crystal, system, method, remark, result
"reaction Mo(PF₃)₆(g) + 2 SiH₃N(CH₃)₂(g) → MoSi₂(s) + 2 HN(CH₃)₂(g) + 6 PF₃(g) + 2 H₂(g), per Mo(PF₃)₆ consumed", -, RPBE//rev-vdW-DF2, "this method missed its lab check, putting depositions too far uphill", electronic reaction energy 0.57 eV; reaction free energy with each gas at 1 bar (200 °C) -4.73 eV; reaction free energy with each gas at 1 bar (300 °C) -5.75 eV; reaction free energy with each gas at 1 bar (400 °C) -6.76 eV
rutile TiO2 with 2 Al for Ti and 1 O vacancy in 8 formula units, "lowest arrangement found, (110) film clamped to the lattice of MoO2, space group P1, the ideal rutile cell's axes a ≤ b", r2SCAN+rVV10, "not checked against measurements; the cell is polar, so this may be a frozen ferroelectric's response; undoped rutile TiO2 comes out much too soft; includes local shifts around the defects", ionic polarization from formal charges 11.5 μC/cm²